Relaxed structures from a DFT study of Hf on B's site in free-standing monolayer h-BN

They can include metastable forms and reference structures, such as a clean host or a free molecule. Learned potentials proposed many of the starting structures, and made any amorphous part.

A slab (B80HfN81, charge +2, net moment 1 μB), relaxed in r2SCAN+rVV10:
162
Lattice="22.4948 0 0 -11.2474 19.4811 0 0 0 16" pbc="T T F"
N 11.247 3.608 6.945
N 9.998 5.772 6.94
N 12.497 5.772 6.94
B 11.247 6.494 6.934
N 8.748 7.936 6.941
N 11.247 7.937 6.938
N 13.747 7.936 6.941
B 7.499 8.658 6.947
B 9.998 8.658 6.948
B 12.497 8.658 6.947
B 14.996 8.658 6.946
N -5 10.101 6.93
N -2.5 10.1 6.917
N 0 10.1 6.914
N 2.5 10.1 6.918
N 5 10.101 6.933
B -6.249 10.822 6.949
B -3.75 10.822 6.915
B -1.25 10.822 6.9
B 1.25 10.822 6.901
B 3.75 10.822 6.919
N -3.75 12.266 6.914
N -1.25 12.265 6.881
N 1.25 12.265 6.882
N 3.75 12.266 6.918
B -2.5 12.987 6.898
B 0 12.987 6.878
B 2.5 12.987 6.901
N -2.501 14.431 6.912
N 0 14.431 6.883
N 2.501 14.431 6.916
B -1.25 15.152 6.9
B 1.25 15.152 6.902
N -1.25 16.596 6.919
N 1.25 16.596 6.921
B 0 17.317 6.922
N 0 18.76 6.938
B 9.998 0.001 6.959
B 12.496 0.001 6.96
N 9.997 1.444 6.964
N 12.498 1.444 6.965
B 8.748 2.166 7.003
B 11.247 2.165 6.953
B 13.747 2.165 7.004
N 8.747 3.608 6.989
N 13.748 3.608 6.99
B 7.499 4.33 7.026
B 9.998 4.329 6.952
B 12.497 4.329 6.952
B 14.996 4.33 7.027
N 7.498 5.771 6.988
N 14.997 5.771 6.988
B 6.249 6.493 7.001
B 8.748 6.493 6.95
B 13.747 6.493 6.95
B 16.246 6.493 7
N -3.75 7.937 6.985
N -1.25 7.936 7.007
N 1.25 7.936 7.008
N 3.75 7.937 6.987
N 6.249 7.935 6.96
N 16.246 7.935 6.958
B -5 8.658 6.953
B -2.5 8.658 6.965
B 0 8.658 6.973
B 2.5 8.658 6.967
B 5 8.658 6.955
N 7.5 10.101 6.957
N 9.998 10.102 6.982
N 12.497 10.102 6.981
N 14.995 10.101 6.954
B 6.249 10.822 6.953
B 8.749 10.822 6.996
B 11.247 10.822 7.018
B 13.746 10.822 6.993
N -6.249 12.265 6.979
N 6.249 12.265 6.984
B -4.999 12.986 6.96
B 4.999 12.986 6.965
N -5 14.43 7.001
N 5 14.43 7.007
B -3.749 15.152 6.969
B 3.749 15.152 6.974
N -3.749 16.596 7.004
N 3.749 16.596 7.009
B -2.499 17.317 6.966
B 2.499 17.317 6.97
N -2.499 18.76 6.988
N 2.499 18.76 6.991
B 7.504 0.002 7.062
B 14.991 0.002 7.065
N 7.497 1.444 7.071
N 14.998 1.444 7.073
N 6.25 3.608 7.118
N 16.245 3.608 7.118
N -2.503 5.778 7.143
N 2.504 5.778 7.143
N 4.999 5.77 7.07
N 17.495 5.77 7.07
B -3.753 6.497 7.062
B -1.252 6.499 7.109
B 1.252 6.499 7.109
B 3.753 6.497 7.063
N 8.75 12.266 7.063
N 11.247 12.265 7.108
N 13.745 12.266 7.06
B -7.497 12.982 7.053
B 7.497 12.982 7.058
B 9.999 12.983 7.149
B 12.496 12.983 7.148
N -7.496 14.424 7.134
N 7.496 14.424 7.138
B -6.245 15.147 7.102
B 6.245 15.147 7.107
B -4.993 17.316 7.105
B 4.993 17.316 7.109
N -4.992 18.76 7.14
N 4.992 18.76 7.144
B 6.252 2.167 7.157
B 16.243 2.167 7.159
B 5.003 4.33 7.157
B 17.492 4.33 7.158
N 0 5.777 7.185
N -6.244 16.592 7.179
N 6.244 16.592 7.183
B 5.021 0.002 7.282
B 17.474 0.002 7.285
N 5.001 1.445 7.297
N 17.494 1.446 7.299
N 3.753 3.608 7.298
N 18.742 3.608 7.299
B 2.513 4.347 7.285
B 19.982 4.347 7.285
N 9.999 14.427 7.291
N 12.496 14.427 7.29
B 8.739 15.131 7.279
B 13.756 15.131 7.277
B 3.76 2.171 7.42
B 18.735 2.171 7.42
N -1.262 3.636 7.437
N 1.262 3.636 7.437
B 0 4.351 7.358
B 11.248 15.139 7.414
N -8.729 16.569 7.432
N 8.73 16.569 7.432
B -7.479 17.305 7.354
B 7.479 17.305 7.355
N -7.467 18.756 7.433
N 7.467 18.756 7.434
N 2.508 1.447 7.683
N 19.987 1.448 7.684
B -1.278 2.235 7.726
B 1.278 2.235 7.725
N 11.248 16.585 7.681
B -9.95 17.256 7.722
B 9.951 17.256 7.722
B -8.672 19.47 7.723
B 8.673 19.47 7.724
N 0 1.633 8.088
N -9.833 18.664 8.085
N 9.833 18.664 8.085
Hf 0 -0.002 9.122

A slab (B80HfN81, charge +1), relaxed in r2SCAN+rVV10:
162
Lattice="22.4948 0 0 -11.2474 19.4811 0 0 0 16" pbc="T T F"
N -2.5 10.1 6.933
N 0 10.099 6.926
N 2.5 10.1 6.934
B -3.75 10.822 6.938
B -1.25 10.822 6.915
B 1.25 10.822 6.915
B 3.751 10.822 6.939
N -3.751 12.266 6.935
N -1.25 12.265 6.897
N 1.251 12.265 6.898
N 3.751 12.266 6.937
B -2.5 12.987 6.916
B 0 12.987 6.894
B 2.5 12.987 6.918
N -2.501 14.431 6.929
N 0 14.431 6.9
N 2.501 14.431 6.932
B -1.25 15.152 6.918
B 1.25 15.152 6.92
N -1.25 16.596 6.938
N 1.25 16.596 6.94
B 0 17.318 6.943
B 10 0.002 6.986
B 12.496 0.002 6.987
N 9.997 1.444 6.999
N 12.498 1.444 7
B 8.75 2.167 7.036
B 11.248 2.166 6.994
B 13.745 2.167 7.039
N 8.748 3.608 7.031
N 11.248 3.608 6.995
N 13.747 3.608 7.033
B 9.999 4.33 7.002
B 12.496 4.33 7.003
N 7.499 5.772 7.029
N 9.998 5.772 6.994
N 12.497 5.772 6.995
N 14.996 5.772 7.031
B 6.252 6.494 7.033
B 8.75 6.494 7.001
B 11.248 6.494 6.99
B 13.745 6.494 7.002
B 16.243 6.494 7.035
N -3.751 7.936 7.003
N -1.25 7.935 7.011
N 1.251 7.935 7.011
N 3.751 7.936 7.002
N 6.25 7.935 6.996
N 8.749 7.936 6.994
N 11.248 7.936 6.995
N 13.746 7.936 6.994
N 16.245 7.935 6.996
B -2.501 8.659 6.978
B 0 8.659 6.979
B 2.502 8.659 6.978
B 5.002 8.658 6.982
B 7.5 8.657 6.992
B 9.998 8.657 7.002
B 12.497 8.657 7.002
B 14.995 8.657 6.991
B 17.493 8.658 6.982
N -5 10.1 6.959
N 5 10.1 6.96
N 7.5 10.101 6.998
N 9.999 10.101 7.032
N 12.497 10.101 7.031
N 14.995 10.101 6.997
B 6.25 10.82 6.985
B 8.749 10.82 7.037
B 13.746 10.82 7.036
B 16.245 10.82 6.983
N -6.249 12.264 7.005
N 6.25 12.264 7.009
B -4.999 12.985 6.981
B 4.999 12.985 6.985
N -5 14.43 7.016
N 5 14.43 7.021
B -3.748 15.151 6.984
B 3.748 15.151 6.988
N -3.75 16.596 7.017
N 3.75 16.596 7.022
B -2.497 17.318 6.984
B 2.498 17.318 6.987
N -2.498 18.761 7.008
N 0 18.761 6.963
N 2.499 18.761 7.011
B 7.506 0.002 7.079
B 14.989 0.002 7.082
N 7.498 1.445 7.092
N 14.997 1.445 7.096
N 6.25 3.608 7.139
N 16.245 3.608 7.142
B 7.502 4.331 7.062
B 14.993 4.331 7.064
N -2.504 5.777 7.144
N 2.504 5.777 7.143
N 5 5.77 7.089
N 17.495 5.77 7.09
B -1.253 6.5 7.108
B 1.253 6.5 7.107
B 3.755 6.499 7.074
B 18.74 6.499 7.075
B 11.248 10.819 7.064
N 8.75 12.266 7.094
N 11.248 12.264 7.142
N 13.745 12.266 7.092
B 7.497 12.979 7.081
B 14.998 12.979 7.078
N -7.496 14.424 7.148
B -6.244 15.146 7.113
B 6.244 15.146 7.119
B -4.991 17.316 7.114
B 4.992 17.316 7.119
N -4.992 18.761 7.149
B 6.254 2.169 7.174
B 16.241 2.169 7.177
B 5.005 4.332 7.172
B 17.49 4.332 7.173
N 0 5.777 7.179
B 9.999 12.98 7.176
B 12.496 12.98 7.175
N 7.496 14.424 7.153
N -6.244 16.592 7.185
N 6.244 16.592 7.191
N 4.992 18.761 7.153
B 5.024 0.003 7.287
B 17.471 0.003 7.291
N 5.002 1.446 7.304
N 17.494 1.446 7.307
N 3.753 3.608 7.302
N 18.742 3.608 7.303
B 2.514 4.349 7.283
B 19.981 4.349 7.284
N 9.999 14.427 7.307
N 12.496 14.427 7.305
B 8.738 15.129 7.291
B 13.757 15.129 7.287
B 3.762 2.172 7.421
B 18.733 2.172 7.423
N -1.262 3.636 7.43
N 1.263 3.636 7.429
B 0 4.353 7.35
B 11.248 15.137 7.424
N -8.729 16.569 7.434
N 8.73 16.569 7.439
B -7.477 17.304 7.355
B 7.478 17.304 7.361
N -7.466 18.756 7.434
N 7.467 18.756 7.439
N 2.508 1.448 7.68
N 19.988 1.448 7.681
B -1.279 2.237 7.716
B 1.279 2.237 7.716
N 11.248 16.586 7.683
B -9.95 17.255 7.719
B 9.95 17.255 7.722
B -8.671 19.47 7.719
B 8.671 19.471 7.721
N 0 1.634 8.074
N -9.832 18.664 8.077
N 9.833 18.664 8.079
Hf 0.001 0.002 9.106

A slab (B80HfN81, charge +1, net moment 2 μB), relaxed in r2SCAN+rVV10:
162
Lattice="22.4948 0 0 -11.2474 19.4811 0 0 0 16" pbc="T T F"
N -1.25 12.265 6.835
N 1.25 12.265 6.836
B 0 12.987 6.831
N 0 14.431 6.833
B 9.998 0.001 6.925
B 12.497 0.001 6.924
N 9.997 1.444 6.939
N 12.499 1.444 6.939
B 11.248 2.165 6.934
N 11.248 3.608 6.935
B 9.997 4.329 6.945
B 12.498 4.329 6.945
N 9.998 5.772 6.937
N 12.498 5.772 6.936
B 8.748 6.493 6.95
B 11.248 6.494 6.933
B 13.748 6.493 6.948
N 6.249 7.935 6.949
N 8.748 7.937 6.943
N 11.248 7.937 6.941
N 13.747 7.937 6.942
N 16.246 7.935 6.947
B -5 8.658 6.933
B -2.5 8.658 6.926
B 0 8.658 6.926
B 2.5 8.658 6.928
B 5 8.658 6.935
B 7.499 8.658 6.945
B 14.996 8.658 6.943
N -5 10.101 6.907
N -2.5 10.1 6.877
N 0 10.1 6.868
N 2.5 10.1 6.879
N 5 10.101 6.909
N 14.995 10.102 6.949
B -6.249 10.822 6.934
B -3.75 10.822 6.883
B -1.25 10.822 6.856
B 1.25 10.822 6.857
B 3.75 10.822 6.885
B 6.249 10.822 6.936
N -3.75 12.266 6.877
N 3.75 12.266 6.878
B -4.999 12.987 6.926
B -2.5 12.987 6.855
B 2.5 12.987 6.856
B 5 12.987 6.928
N -2.5 14.431 6.865
N 2.501 14.431 6.866
B -3.749 15.152 6.923
B -1.25 15.152 6.853
B 1.25 15.152 6.853
B 3.75 15.152 6.924
N -1.25 16.596 6.871
N 1.25 16.596 6.872
B -2.499 17.317 6.92
B 0 17.317 6.877
B 2.5 17.317 6.921
N -2.498 18.76 6.946
N 0 18.76 6.898
N 2.499 18.76 6.946
B 7.502 0 7.025
B 14.993 0 7.025
N 7.496 1.444 7.042
N 14.999 1.444 7.041
B 8.746 2.165 6.983
B 13.749 2.165 6.982
N 8.747 3.608 6.977
N 13.748 3.608 6.977
B 7.497 4.328 7.016
B 14.998 4.328 7.015
N 4.999 5.77 7.047
N 7.498 5.771 6.981
N 14.997 5.771 6.98
N 17.496 5.77 7.046
B -3.751 6.496 7.03
B 3.752 6.496 7.031
B 6.248 6.492 6.99
B 16.247 6.492 6.988
N -3.75 7.937 6.953
N -1.25 7.937 6.959
N 1.25 7.937 6.959
N 3.75 7.937 6.955
B 9.998 8.659 6.953
B 12.497 8.659 6.952
N 7.5 10.102 6.951
N 9.998 10.102 6.987
N 12.497 10.102 6.986
B 8.749 10.825 6.994
B 11.248 10.824 7.023
B 13.746 10.825 6.992
N -6.249 12.265 6.955
N 6.249 12.265 6.957
B -7.497 12.984 7.033
B 7.497 12.984 7.034
N -4.999 14.43 6.958
N 4.999 14.43 6.959
N -3.749 16.595 6.955
N 3.749 16.595 6.955
B 6.247 2.165 7.134
B 16.249 2.165 7.133
N 6.249 3.607 7.099
N 16.246 3.607 7.098
B 4.999 4.327 7.136
B 17.497 4.327 7.135
N -2.503 5.779 7.099
N 0 5.778 7.131
N 2.504 5.779 7.099
B -1.251 6.497 7.06
B 1.251 6.497 7.061
N 8.75 12.267 7.052
N 11.248 12.266 7.107
N 13.745 12.267 7.051
B 9.999 12.989 7.142
B 12.496 12.989 7.142
N -7.494 14.424 7.101
N 7.495 14.424 7.102
B -6.246 15.149 7.061
B 6.246 15.149 7.062
N -6.242 16.591 7.132
N 6.243 16.592 7.132
B -4.995 17.316 7.058
B 4.995 17.316 7.058
N -4.991 18.76 7.095
N 4.991 18.76 7.095
B 5.017 0 7.248
B 17.478 0 7.248
B -2.508 4.344 7.248
B 2.508 4.344 7.248
N 5 1.445 7.27
N 17.495 1.445 7.27
N 3.751 3.607 7.27
N 18.744 3.607 7.271
B 0 4.347 7.314
N 9.999 14.429 7.276
N 12.496 14.429 7.276
B -8.739 15.137 7.253
B 8.739 15.137 7.253
B -7.482 17.307 7.318
B 7.482 17.307 7.318
B 3.749 2.164 7.403
B 18.746 2.164 7.403
N -1.263 3.639 7.395
N 1.263 3.639 7.395
B 11.248 15.153 7.409
N -8.726 16.567 7.4
N 8.727 16.567 7.4
N -7.463 18.755 7.397
N 7.463 18.755 7.397
N 2.507 1.447 7.673
N 19.988 1.447 7.672
B -1.265 2.234 7.723
B 1.265 2.234 7.723
N 11.248 16.587 7.678
B -9.944 17.268 7.729
B 9.944 17.268 7.729
B -8.678 19.459 7.726
B 8.679 19.459 7.726
N 0 1.658 8.091
N -9.81 18.652 8.097
N 9.81 18.652 8.097
Hf 0 0.001 9.169

A slab (B80HfN81, net moment 1 μB), relaxed in r2SCAN+rVV10:
162
Lattice="22.4948 0 0 -11.2474 19.4811 0 0 0 16" pbc="T T F"
B 9.998 0.001 6.939
B 12.497 0.001 6.937
N -2.5 10.101 6.924
N 0 10.101 6.914
N 2.5 10.101 6.926
B -3.75 10.822 6.933
B -1.25 10.822 6.906
B 1.25 10.822 6.907
B 3.75 10.822 6.935
N -3.75 12.265 6.921
N -1.25 12.266 6.887
N 1.25 12.266 6.887
N 3.75 12.265 6.922
B -2.5 12.987 6.899
B 0 12.987 6.88
B 2.5 12.987 6.899
N -2.5 14.431 6.897
N 0 14.431 6.872
N 2.5 14.431 6.896
B -3.75 15.152 6.938
B -1.25 15.152 6.883
B 1.25 15.152 6.882
B 3.75 15.152 6.936
N -1.25 16.596 6.889
N 1.25 16.596 6.888
B -2.499 17.317 6.927
B 0 17.317 6.893
B 2.5 17.317 6.925
N -2.499 18.761 6.949
N 0 18.761 6.912
N 2.499 18.761 6.946
B 7.501 0.001 7.018
B 14.994 0.001 7.015
N 7.496 1.444 7.045
N 9.997 1.444 6.966
N 12.498 1.444 6.964
N 14.999 1.444 7.041
B 8.747 2.165 7.009
B 11.248 2.165 6.973
B 13.749 2.165 7.006
N 8.748 3.608 7.026
N 11.248 3.608 6.998
N 13.748 3.608 7.023
B 9.998 4.329 7.014
B 12.497 4.329 7.013
N 7.498 5.771 7.043
N 9.998 5.772 7.026
N 12.497 5.772 7.024
N 14.997 5.771 7.039
B -3.752 6.496 7.046
B 3.752 6.496 7.049
B 6.249 6.492 7.04
B 8.748 6.493 7.031
B 11.248 6.493 7.028
B 13.747 6.493 7.029
B 16.247 6.492 7.036
N -3.75 7.938 6.987
N -1.25 7.937 6.979
N 1.25 7.937 6.981
N 3.751 7.938 6.99
N 6.249 7.936 7.01
N 8.748 7.936 7.03
N 11.248 7.936 7.038
N 13.747 7.936 7.028
N 16.246 7.936 7.006
B -5 8.658 6.983
B -2.5 8.658 6.961
B 0 8.658 6.956
B 2.501 8.658 6.963
B 5 8.658 6.986
B 7.499 8.658 7.017
B 9.998 8.658 7.041
B 12.497 8.658 7.04
B 14.996 8.658 7.014
N -5 10.101 6.96
N 5 10.101 6.963
N 7.5 10.101 7.016
N 14.996 10.101 7.013
B -6.249 10.822 6.987
B 6.249 10.821 6.989
N -6.249 12.264 6.992
N 6.249 12.264 6.993
B -4.999 12.986 6.959
B 5 12.986 6.959
N -4.999 14.43 6.971
N 4.999 14.43 6.97
N -3.749 16.595 6.955
N 3.749 16.595 6.952
B -4.996 17.316 7.042
B 4.997 17.316 7.038
B 6.247 2.165 7.131
B 16.249 2.165 7.126
N 6.249 3.607 7.113
N 16.247 3.607 7.109
B 4.999 4.327 7.143
B 7.498 4.329 7.058
B 14.997 4.329 7.054
B 17.496 4.327 7.138
N -2.503 5.778 7.091
N 0 5.777 7.117
N 2.503 5.778 7.094
N 4.999 5.77 7.071
N 17.496 5.77 7.067
B -1.251 6.497 7.06
B 1.251 6.497 7.061
N 9.998 10.101 7.059
N 12.497 10.101 7.059
B 8.749 10.823 7.052
B 11.248 10.823 7.084
B 13.746 10.823 7.051
N 8.75 12.267 7.086
N 11.248 12.265 7.142
N 13.745 12.267 7.085
B -7.497 12.983 7.056
B 7.498 12.983 7.056
N -7.495 14.424 7.099
N 7.496 14.424 7.098
B -6.247 15.149 7.057
B 6.247 15.149 7.055
N -6.244 16.592 7.109
N 6.245 16.592 7.105
N -4.993 18.76 7.073
N 4.993 18.76 7.068
B 5.015 0 7.217
B 17.48 0 7.212
N 4.998 1.444 7.245
N 17.497 1.444 7.24
N 18.745 3.606 7.249
B -2.508 4.343 7.225
B 2.508 4.343 7.228
B 9.999 12.988 7.163
B 12.496 12.988 7.163
B -8.74 15.137 7.237
B 8.74 15.137 7.236
N 3.75 3.606 7.253
B 0 4.345 7.284
N 9.999 14.43 7.269
N 12.496 14.43 7.27
B -7.484 17.308 7.283
B 7.485 17.308 7.279
B 3.748 2.163 7.374
B 18.747 2.164 7.369
N -1.262 3.636 7.359
N 1.262 3.636 7.36
B 11.248 15.153 7.391
N -8.729 16.57 7.366
N 8.729 16.57 7.363
N -7.467 18.756 7.357
N 7.467 18.756 7.352
N 2.505 1.446 7.635
N 19.99 1.446 7.631
N 11.248 16.59 7.645
B -1.265 2.232 7.683
B 1.265 2.232 7.685
B -9.945 17.27 7.693
B 9.945 17.27 7.69
B -8.68 19.46 7.686
B 8.681 19.46 7.682
N 0 1.653 8.052
N -9.813 18.655 8.06
N 9.813 18.655 8.055
Hf -0.002 0.001 9.128

A slab (B80HfN81, charge +1), relaxed in HSE06:
162
Lattice="22.4557 0 0 -11.2278 19.4472 0 0 0 16" pbc="T T F"
B 9.982 0.002 0.021
B 12.473 0.002 0.021
N 9.98 1.442 0.022
N 12.476 1.442 0.022
B 8.735 2.163 0.048
B 11.228 2.163 0.015
B 13.721 2.163 0.048
N 8.733 3.602 0.041
N 11.228 3.602 0.012
N 13.723 3.602 0.041
B 9.981 4.323 0.017
B 12.474 4.323 0.017
N 7.486 5.762 0.041
N 9.981 5.762 0.01
N 12.475 5.762 0.01
N 14.97 5.762 0.041
B 6.241 6.483 0.05
B 8.734 6.483 0.017
B 11.228 6.482 0.006
B 13.721 6.483 0.017
B 16.215 6.483 0.049
N -3.745 7.924 0.045
N 3.745 7.924 0.045
N 6.239 7.922 0.024
N 8.734 7.922 0.013
N 11.228 7.923 0.01
N 13.722 7.923 0.013
N 16.217 7.922 0.024
B -2.497 8.645 0.041
B 2.497 8.645 0.041
B 4.993 8.644 0.025
B 7.487 8.642 0.017
B 9.981 8.642 0.017
B 12.475 8.642 0.017
B 14.969 8.642 0.016
B 17.463 8.644 0.025
N -4.991 10.083 0.016
N -2.496 10.083 0.023
N 0 10.083 0.029
N 2.496 10.083 0.023
N 4.991 10.083 0.016
N 7.487 10.083 0.024
N 9.981 10.083 0.04
N 12.475 10.083 0.04
N 14.969 10.083 0.023
B -3.743 10.803 0.018
B -1.248 10.804 0.023
B 1.248 10.804 0.022
B 3.744 10.803 0.017
B 6.239 10.801 0.024
B 8.734 10.801 0.048
B 13.722 10.801 0.048
B 16.217 10.801 0.024
N -6.238 12.242 0.043
N -3.743 12.244 0.021
N -1.248 12.244 0.02
N 1.248 12.244 0.019
N 3.743 12.244 0.021
N 6.238 12.242 0.043
B -4.989 12.962 0.039
B -2.495 12.964 0.021
B 0 12.965 0.018
B 2.495 12.964 0.02
B 4.99 12.962 0.038
N -2.495 14.406 0.025
N 0 14.406 0.017
N 2.495 14.406 0.024
B -3.741 15.124 0.046
B -1.247 15.126 0.018
B 1.247 15.126 0.018
B 3.741 15.124 0.046
N -1.247 16.567 0.017
N 1.248 16.567 0.017
B -2.492 17.287 0.036
B 0 17.287 0.013
B 2.492 17.287 0.035
N -2.493 18.728 0.041
N 0 18.728 0.012
N 2.493 18.728 0.04
B 7.493 0.003 0.088
B 14.963 0.003 0.088
N 7.485 1.442 0.094
N 14.971 1.442 0.093
N 6.239 3.602 0.133
N 16.217 3.602 0.132
B 7.489 4.324 0.067
B 14.967 4.324 0.066
N -2.5 5.768 0.147
N 2.5 5.768 0.148
N 4.991 5.761 0.096
N 17.464 5.761 0.095
B -1.251 6.489 0.128
B 1.251 6.489 0.128
B 3.749 6.488 0.092
B 18.707 6.488 0.091
N -1.248 7.923 0.065
N 1.248 7.923 0.065
B 0 8.646 0.051
B 11.228 10.8 0.066
N 8.735 12.244 0.094
N 11.228 12.243 0.131
N 13.721 12.244 0.094
B 7.484 12.957 0.089
B 14.972 12.957 0.089
N -7.483 14.399 0.144
N -4.99 14.405 0.061
N 4.99 14.404 0.061
N 7.483 14.399 0.144
B -6.233 15.12 0.124
B 6.233 15.12 0.123
N -3.742 16.567 0.06
N 3.742 16.567 0.059
B -4.983 17.286 0.124
B 4.983 17.286 0.123
N -4.983 18.728 0.145
N 4.983 18.728 0.144
B 6.243 2.165 0.162
B 16.213 2.165 0.161
B 4.996 4.324 0.163
B 17.46 4.324 0.163
N 0 5.767 0.183
B 9.981 12.958 0.161
B 12.474 12.958 0.161
N -6.233 16.564 0.179
N 6.234 16.564 0.178
B 5.014 0.003 0.263
B 17.442 0.003 0.262
N 4.992 1.443 0.278
N 17.464 1.443 0.277
N 3.746 3.601 0.28
N 18.71 3.601 0.279
B 0 4.344 0.329
B 2.51 4.341 0.265
B 19.946 4.341 0.264
N 9.982 14.403 0.276
N 12.474 14.403 0.276
B 8.724 15.103 0.261
B 13.732 15.103 0.262
B -7.466 17.275 0.326
B 7.466 17.275 0.325
B 3.754 2.167 0.391
B 18.702 2.167 0.39
N -1.26 3.628 0.398
N 1.26 3.628 0.398
B 11.228 15.113 0.388
N -8.715 16.542 0.395
N 8.715 16.542 0.395
N -7.455 18.724 0.397
N 7.455 18.724 0.395
N 2.502 1.444 0.642
N 19.954 1.444 0.641
N 11.228 16.559 0.64
B -1.276 2.232 0.678
B 1.276 2.231 0.678
B -9.933 17.226 0.677
B 9.933 17.226 0.676
B -8.657 19.436 0.678
B 8.657 19.436 0.677
N 0 1.631 1.038
N -9.815 18.631 1.038
N 9.815 18.631 1.038
Hf 0 0 2.068

A slab (B80HfN81, net moment 1 μB), relaxed in HSE06:
162
Lattice="22.4557 0 0 -11.2278 19.4472 0 0 0 16" pbc="T T F"
N -2.496 10.082 6.847
N 0 10.082 6.837
N 2.496 10.082 6.847
B -1.248 10.803 6.831
B 1.248 10.803 6.831
N -1.248 12.244 6.823
N 1.248 12.244 6.823
B -2.496 12.965 6.85
B 0 12.965 6.828
B 2.496 12.965 6.85
B 11.228 6.482 6.946
N -3.744 7.922 6.927
N -1.248 7.921 6.928
N 1.248 7.921 6.927
N 3.744 7.922 6.925
N 6.238 7.921 6.929
N 8.733 7.923 6.936
N 11.228 7.923 6.941
N 13.723 7.923 6.937
N 16.218 7.921 6.93
B -4.991 8.643 6.908
B -2.496 8.642 6.896
B 0 8.642 6.894
B 2.496 8.642 6.895
B 4.991 8.642 6.907
B 7.486 8.643 6.927
B 9.98 8.644 6.945
B 12.475 8.644 6.946
B 14.97 8.643 6.928
N -4.991 10.083 6.879
N 4.991 10.083 6.88
N 7.487 10.084 6.928
N 14.969 10.084 6.928
B -6.239 10.803 6.91
B -3.744 10.803 6.858
B 3.744 10.803 6.858
B 6.239 10.803 6.911
N -6.238 12.244 6.934
N -3.744 12.245 6.86
N 3.744 12.244 6.861
N 6.238 12.244 6.935
B -4.991 12.965 6.914
B 4.991 12.965 6.915
N -2.496 14.406 6.877
N 0 14.406 6.85
N 2.496 14.406 6.877
B -3.743 15.126 6.938
B -1.248 15.126 6.878
B 1.248 15.126 6.878
B 3.743 15.126 6.938
N -1.248 16.567 6.915
N 1.248 16.567 6.914
B 0 17.287 6.927
B 9.981 0.001 6.98
B 12.475 0.001 6.98
N 9.979 1.441 6.991
N 12.476 1.441 6.991
B 8.731 2.161 7.023
B 11.228 2.161 6.983
B 13.725 2.161 7.025
N 8.732 3.601 7.007
N 11.228 3.601 6.974
N 13.724 3.601 7.009
B 7.484 4.321 7.031
B 9.98 4.321 6.975
B 12.476 4.321 6.976
B 14.972 4.321 7.034
N 4.99 5.759 7.035
N 7.485 5.761 6.985
N 9.98 5.762 6.955
N 12.476 5.762 6.956
N 14.971 5.761 6.987
N 17.466 5.759 7.039
B -3.745 6.484 7.012
B -1.249 6.485 7.038
B 1.249 6.484 7.037
B 3.745 6.484 7.009
B 6.237 6.48 6.979
B 8.732 6.482 6.955
B 13.723 6.482 6.956
B 16.219 6.48 6.982
N 9.981 10.085 6.971
N 12.475 10.085 6.97
B 8.734 10.806 6.973
B 11.228 10.806 7.006
B 13.722 10.806 6.973
N 8.735 12.247 7.031
N 13.721 12.247 7.03
B -7.485 12.962 7.016
B 7.485 12.962 7.016
N -4.991 14.405 6.959
N 4.991 14.405 6.959
N -3.742 16.566 6.985
N 3.742 16.566 6.983
B -2.495 17.287 6.963
B 2.495 17.287 6.962
N -2.494 18.727 6.996
N 0 18.727 6.956
N 2.494 18.728 6.995
B 7.489 0.001 7.064
B 14.967 0.001 7.064
N 7.483 1.441 7.078
N 14.973 1.442 7.079
N 6.237 3.601 7.112
N 16.218 3.601 7.115
B 4.989 4.319 7.136
B 17.466 4.32 7.139
N -2.499 5.767 7.082
N 0 5.767 7.112
N 2.499 5.767 7.079
N 11.228 12.245 7.087
B 9.982 12.967 7.124
B 12.474 12.967 7.124
N -7.482 14.399 7.091
N 7.482 14.399 7.091
B -6.236 15.123 7.062
B 6.236 15.123 7.062
N -6.233 16.563 7.143
N 6.233 16.563 7.141
B -4.986 17.286 7.083
B 4.987 17.286 7.081
N -4.983 18.727 7.124
N 4.983 18.727 7.123
B 6.236 2.162 7.156
B 16.22 2.162 7.158
B -2.504 4.337 7.242
B 2.504 4.336 7.24
B -8.724 15.111 7.244
B 8.725 15.111 7.243
B 5.007 0 7.266
B 17.448 0.001 7.266
N 4.99 1.442 7.287
N 17.466 1.443 7.287
N 3.744 3.601 7.27
N 18.712 3.601 7.273
B 0 4.34 7.306
N 9.982 14.404 7.262
N 12.474 14.404 7.262
B -7.47 17.277 7.323
B 7.47 17.278 7.321
B 3.741 2.161 7.41
B 18.714 2.161 7.411
N -1.26 3.633 7.392
N 1.26 3.633 7.391
B 11.228 15.126 7.397
N -8.712 16.539 7.398
N 8.713 16.539 7.396
N -7.452 18.723 7.406
N 7.452 18.723 7.405
N 2.501 1.445 7.68
N 19.955 1.445 7.68
B -1.263 2.234 7.729
B 1.263 2.234 7.728
N 11.228 16.557 7.673
B -9.927 17.237 7.727
B 9.927 17.237 7.726
B -8.665 19.426 7.733
B 8.665 19.426 7.732
N 0 1.661 8.107
N -9.795 18.618 8.105
N 9.795 18.618 8.104
Hf 0 0.002 9.177
